Simulation summary

Compound & Space group & System & Method & Result \\
\hline
InGaAl2O6 & No. 8 & uniaxial strain ε = -2% along [100] & PBEsol & longest distance from In to its first shell of neighbours 2.187 Å; mean transverse strain 0.557 % \\
In6Se7 & P21/m & -2% uniaxial strain along [100] & PBE & longest distance from In to its first shell of neighbours 3.591 Å; mean transverse strain 0.675 % \\
orthorhombic GaInAsSb & Pmm2, no. 25 & -2.4% biaxial strain parallel to (100) & PBEsol & longest distance from In to its first shell of neighbours 2.755 Å; strain normal to the (100) plane 1.955 % \\
orthorhombic ordered In$_{0.75}$Ga$_{0.25}$ & Cmmm, no. 65 & -4.5% biaxial strain parallel to (100) & r²SCAN & longest distance from In to its first shell of neighbours 3.442 Å; strain normal to the (100) plane 9.250 % \\
orthorhombic indium aluminum nitride InAl$_2$N$_3$ & Cmc2$_1$, no. 36 & -0.75% [001] uniaxial strain & r²SCAN & longest distance from In to its first shell of neighbours 2.154 Å; mean transverse strain 0.163 % \\
monoclinic InAl$_5$N$_4$As$_2$ & Cm, no. 8 & +1.2% [001] uniaxial strain & PBEsol & longest distance from In to its first shell of neighbours 2.166 Å; mean transverse strain -0.610 % \\
orthorhombic indium gallium aluminum arsenide InGaAlAs$_3$ & Imm2, no. 44 & - & PBE & longest distance from In to its first shell of neighbours 2.643 Å \\
monoclinic Ni-Cu-In-Bi compound Ni$_3$Cu$_3$InBi & Pm, no. 6 & +0.5% biaxial strain parallel to (001) & PBEsol & longest distance from In to its first shell of neighbours 2.840 Å; strain normal to the (001) plane -0.529 % \\
monoclinic gallium aluminum indium phosphide Ga$_6$AlInP$_8$ & Pm, no. 6 & -0.8% [010] uniaxial strain & PBE & longest distance from In to its first shell of neighbours 2.540 Å; mean transverse strain 0.180 % \\
monoclinic scandium indium nitride Sc$_5$InN$_6$ & C2/m, no. 12 & -1.6% biaxial strain parallel to (001) & PBE & longest distance from In to its first shell of neighbours 2.380 Å; strain normal to the (001) plane 1.089 % \\
orthorhombic silver cadmium indium antimonide AgCdInSb$_2$ & Cmc2$_1$, no. 36 & +2% biaxial strain parallel to (001) & PBE & longest distance from In to its first shell of neighbours 3.196 Å; strain normal to the (001) plane -2.279 % \\
monoclinic Ga$_2$In$_2$As$_3$Sb & Cm, no. 8 & -1.5% biaxial strain parallel to (001) & PBEsol & longest distance from In to its first shell of neighbours 2.769 Å; strain normal to the (001) plane 1.277 % \\